CdTe, v_Te-H_i complex, charge +1, atom: Cd with 3 Te at 2.76 Å, 3.5 Å from the defect; HSE06 ΔSCF on r²SCAN geometries (remark: such values missed their lab check, which had only other elements); EB(Cd 3d) − EB(Cd 3d, perfect crystal): 0.76 eV
Rh (Fm-3m, no. 225), interstitial C paired with interstitial H, 108-site supercell; PBEsol on rescaled r²SCAN geometries (remark: not checked against measurements); binding energy of the lowest-energy configuration found (positive = attractive): -0.015 eV
HfZrO4 (Pc, no. 7), Al_Zr-Ga_Hf complex, polar orthorhombic phase, Hf and Zr in alternate (001) planes, charge -1, spin 1/2, about C1 symmetry, nucleus: Zr with 7 O at 2.01 to 2.42 Å, 2.42 Å from the atom with the most spin; DD-PBE0 on HSE06 geometries (remark: this charge is never the stable one; the isotropic part lacks core polarization); ⁹¹Zr anisotropic hyperfine coupling constant b (A∥ = a + 2b): 0.25 MHz
sinoite (Si2N2O), Cr_Si defect, net spin 3 μB at charge -1 and 4 μB at charge -2; HSE06 (remark: such values missed their lab check); full width at half maximum of the emission band at 0 K for hole capture at charge -2: 0.61 eV
hydroxylated α-Al2O3(0001), with 15.3 bridging OH per nm², reaction O-H* + O-La(OH)2* → (O)2La(OH)* + H2O (condensation; following O-H* + LaCp3 → O-La(C5H5)2* + CpH and then O-La(C5H5)2* + H2O → O-La(C5H5)(OH)* + CpH and then O-La(C5H5)(OH)* + H2O → O-La(OH)2* + CpH; the grafted La is bonded to one O and two OH of the surface), 1.37 nm² cell; transition-state theory on RPBE//r²SCAN+rVV10 (remark: not checked against measurements; the products lie above the transition state); decadic logarithm of the unimolecular rate constant in s⁻¹ for barrier crossing at 100 °C: 4.4; decadic logarithm of the unimolecular rate constant in s⁻¹ for barrier crossing at 200 °C: 6.1; decadic logarithm of the unimolecular rate constant in s⁻¹ for barrier crossing at 300 °C: 7.2; decadic logarithm of the unimolecular rate constant in s⁻¹ for barrier crossing at 400 °C: 7.9
free-standing wurtzite (P6_3mc) AlN(0001) slab with 7 cation layers, 2×2 cell, with 3 × (OH⁻ added on the positive face and H⁺ added on the negative face), doped with 1 Sc for Al per 33 Å² cell, dopants in the outermost cation layer at the polarization's positive face; r²SCAN+rVV10 (remark: not checked against measurements; includes a lasting rearrangement of the host); mean change on doping in the bond vectors of cation layer 1, counted from the polarization's positive face: 0.62 Å; mean change on doping in the bond vectors of cation layer 2, counted from the polarization's positive face: 0.14 Å; mean change on doping in the bond vectors of cation layer 3, counted from the polarization's positive face: 0.04 Å; mean change on doping in the bond vectors of cation layer 4, counted from the polarization's positive face: 0.01 Å; mean change on doping in the bond vectors of cation layer 5, counted from the polarization's positive face: 0.00 Å; mean change on doping in the bond vectors of cation layer 6, counted from the polarization's positive face: 0.00 Å
monoclinic ZrO2 (P2_1/c, no. 14), Co_Zr defect, charge +2, spin 5/2, about C1 symmetry, nucleus: O with 1 Co at 2.08 Å and 3 Zr at 2.11 to 2.23 Å, 2.08 Å from the atom with the most spin; HSE06 (remark: a lower, rearranged state exists; the ground state is unsure); smallest-magnitude principal value of the ¹⁷O hyperfine tensor: -8.62 MHz; ¹⁷O A-tensor eigenvalue of intermediate magnitude: -9.40 MHz; ¹⁷O principal hyperfine coupling constant (largest in magnitude): -19.8 MHz; core-polarization contribution to the ¹⁷O isotropic hyperfine coupling constant: 2.74 MHz
excess oxygen atom in a-WN, in one cell, at the most stable site, with nearby atoms W 2.05, W 2.05, W 2.15, W 2.21 Å away; r2SCAN (remark: a learned potential made the glass); QTAIM charge on O: -1.18 e; rough estimate of the partial volume of oxygen: 3.3 Å3; max. displacement u_max of the host atoms (reached by W): 0.17 Å
gas-phase abstraction reaction of CoCl2 with SiCl3 to give CoCl and SiCl4; PBE0-D3(BJ)//ωB97X-D3(BJ) (remark: the same calculation in ωB97M-V missed its lab check on activation energies; the saddle lies below the separated products); enthalpy barrier at 298 K with respect to the free reactants on the triplet potential energy surface: -111.5 kJ mol⁻¹
the reaction SiH3N(CH3)2* → N(CH3)2* + SiH3* on Ni/Si-terminated NiSi(111) precovered with 1.9 (Cp) per nm², 1.54 nm² cell; harmonic transition-state theory on RPBE//rev-vdW-DF2 (remark: a lower path, on which other bonds change too, may exist; any barrier to entering the layer is left out; may be too fast, as any rise to the separated fragments isn't counted); log₁₀ of the reaction probability per gas-surface collision at 300 °C, without blocking by the layer: -15.9
TaN (P-62m, no. 189), manganese diffusing interstitially; r2SCAN (remark: not checked against measurements; may not be converged with the cell's size; a lower path may be missing); solution energy at the highest saddle point, relative to bulk Mn: 8.71 eV
a Ga dangling bond (backed by three N) with added O near the interface of Si3N4 on the polar faces of GaN, 0.6 Å into the GaN from interface 1, the Ga face, (0001), of GaN against Si3N4; r2SCAN (remark: one site in one model; the site was built around H, so may be tight; a lower structure may be missing; the passivant also bonds to other atoms; the defect moves or rebonds away from this site; not checked against measurements); passivation reaction energy relative to O2 molecules, with the Fermi level at GaN midgap (negative if exothermic): -3.42 eV; passivation reaction energy (negative if exothermic) from H2O, releasing H2 (Fermi level at mid-gap of GaN): -0.94 eV